beta-silicon carbide, point defect Au(Si), 3C polytype, charge -2, spin 1/2, about Cs symmetry, nucleus: C with 3 Si at 1.82 to 1.84 Å and 1 Au at 2.14 Å, with the most spin / DD-PBE0 on HSE06 geometries / isotropic ¹³C hyperfine coupling constant 31.0 MHz / b(¹³C) (where A∥ = a + 2b) 27.2 MHz / local spin population from Voronoi analysis 0.282 electrons